{"compound": "hexagonal Co", "space_group": "P63/mmc", "system": "brittle cleavage along a (0001) sheet of Mg solutes occupying Co lattice sites, 4.78 Mg per nm² or 1 per 4 primitive cells of the plane, neutral cell, cut between atomic planes 1.98 Å apart", "method": "r2SCAN on rescaled PBEsol geometries", "remark": "the same calculation in PBEsol missed its lab check", "change in relaxed ideal work of fracture per Mg atom (energy at the new surface minus that in the bulk, negative if embrittling) [eV]": -1.57, "relative change in relaxed W_sep vs. the pure crystal [%]": -27.1}